Simulation summary

1. amorphous mixed oxide of indium, gallium and zinc in the atomic proportions 5:1:3, 14 O atoms (those within 4 Å of the defect) at an O vacancy holding two H (charge 0; as two H on metals; the missing O was bonded to 2 In, 1 Ga and 1 Zn; nearest metals Zn at 2.1 Å, Ga at 2.1 Å, In at 2.2 Å, In at 2.3 Å and In at 3.4 Å): r2SCAN meta-GGA (remark: not checked against measurements; a learned potential made the glass) average initial-state O 1s BE shift vs. the same atoms in the defect-free cell -0.04 eV
2. CoSi (P213), free-standing 0.62 nm thick (110) film, 12 atomic layers, both faces Si-terminated and cut 0.58 Å above the next Co/Si layer, with 3.7 N atoms/nm² adsorbed in an ordered layer on the top face, 300 K, current along [1-10]: r2SCAN meta-GGA (remark: not checked against measurements; magnetic here, unlike the bulk, perhaps spuriously; functionals differ widely on its moments; the adsorbed layer is unstable against desorbing as molecules) ballistic conductance normalised to width 1.25 G₀/nm, Sharvin conductance per unit area 0.156 ×10¹⁵ S/m², (G_bal/A)/(G_bal/A)_bulk 2.36, σ/σ_bulk (same constant τ) 3.16, ratio of majority-spin to total ballistic conductance 93 %, ballistic conductance normalised by that of the bare film for the same transport direction 0.964